## Sr2IrN2 (space group I4/mmm), (001) surface, 18.6 Å film
HSEsol results
remark: doubtful: it includes the strain energy of another functional's geometry
surface energy: 0.8 J m-2

## BaCu4P2 (space group C2/m, no. 12)
r2SCAN-L results
D(E) averaged from about 0.4 eV below to about 0.4 eV above EF: 0.354 states/eV per atom

## TaNbMo2S8 (space group Pmm2), neutral S interstitial, 24-atom cell, from the pure elements
rev-vdW-DF2 results
remark: doubtful: it includes the strain energy of another functional's geometry
formation energy E_f: 1.8 eV

## MoRu (space group C2, no. 5), (1 0 0) face, 10.5 Å thick layer
r2SCAN meta-GGA results
theoretical band gap: 0.0 eV
experimental value: bulk Mo0.5Ru0.5 (alloy): band gap 0 eV (a metal, no gap)

## TiCoAl2 (space group R3m, no. 160)
GGA-PBEsol results
V/N: 14 Å³/atom

## SrPtWO6 (space group P312, no. 149), (11-20) face, 5.2 Å thick layer
GGA-PBEsol results
remark: doubtful: a missing or small moment may come from starting with too little spin, or none
surface energy: 0.8 J m-2

## PtSbAs (space group P213, no. 198), (0 0 1) face, 6.2 Å thick layer
revTPSS results
E_vac − E_CBM: 4.5 eV

## Eu4Zn7CuGa8 (space group I-42m, no. 121)
r2SCAN meta-GGA results
remark: not the ground state; doubtful
D(E) averaged from about 0.4 eV below to about 0.4 eV above EF: 1.342 states/eV per atom

## ordered In0.5Ga1.5NSb (space group R3m, no. 160)
GGA-PBEsol results
V/N: 20 Å³/atom

## BaSr4Zn (space group P4/mmm, no. 123)
HISS results
D(E) averaged from about 0.4 eV below to about 0.4 eV above EF: 1.017 states/eV per atom

## SnGe5SeTe5 (space group P1, no. 1), Au dopant on a Ge site (Au_Ge) (site 4 of 5), 1/10 substitution
GGA-PBEsol results
length of lattice vector a: 4.126 Å
lattice constant b: 7.200 Å
cell length c: 11.20 Å
average bond length at the dopant site (6 nearest neighbors): 2.949 Å
atomic volume change ΔΩ/Ω0: -2.587 %

## Cs4IrS2O2 (space group P-1)
DFT-LDA results
remark: doubtful: it includes the strain energy of another functional's geometry
Cs4IrO4–Cs4IrS4 mixing energy (C2/m endmembers as reference): -14.91 meV per atom

## Ga2B3N5 (space group Cm), neutral Ga vacancy (site 2 of 2), 30-atom cell, from the pure elements
rMS-RPBEl results
remark: doubtful: it includes the strain energy of another functional's geometry
formation energy E_f: 4.3 eV

## CoPt2Ni3 (space group Cm), (010) surface, 6.6 Å film
HISS results
remark: doubtful
spin polarisation near the Fermi level: 1.16 %

## CaRuGa2 (space group R-3m, no. 166)
GGA-PBEsol results
lowest q = 0 optical phonon frequency ν_opt (minus sign if imaginary): 107.5 cm-1

## YScCu2O2TeSe (space group Imm2, no. 44)
GGA-PBEsol results
remark: doubtful
direction-averaged hole mass mh (harmonic mean): 0.471 m₀

## K3AuBr2 (space group Immm)
HSE06 hybrid DFT results
V/N: 38 Å³/atom

## MoRh4Pt4 (space group I4/mmm), (100) surface, 8.2 Å film
HSE06 hybrid DFT results
work function Φ: 5.2 eV

## Sc3MnNi2 (space group P4/mmm, no. 123), (1 1 0) face, 6.6 Å thick layer
HSE06 hybrid DFT results
work function Φ: 3.6 eV

## La2AgCu, (110) film, about 8 Å thick
optB88-vdW results
work function Φ: 2.5 eV

## Fe3Co4Si (space group I4/mmm, no. 139), neutral Co vacancy (V_Co), 32-atom supercell, referenced to the pure elements
r2SCAN+rVV10 results
remark: doubtful: it includes the strain energy of another functional's geometry
formation energy E_f: 1.8 eV

## KHgS (space group C2/m)
PET-OMAD-S (machine-learned potential) results
V/N: 27 Å³/atom

## KVS2O8 (space group C2/m, no. 12), neutral O vacancy (Vac_O) (site 3 of 3), 36-atom supercell, referenced to the pure elements
r2SCAN meta-GGA results
formation energy E_f: 3.2 eV

## CsIrS2 (space group P63/mmc, no. 194), neutral Cu in an interstitial position (Cu_i), periodic cell with 32 atoms
HSE06 hybrid DFT results
theoretical widest band gap in the vicinity of the Fermi level: 1.814 eV
theoretical gap between the highest occupied and lowest unoccupied levels: 0.000 eV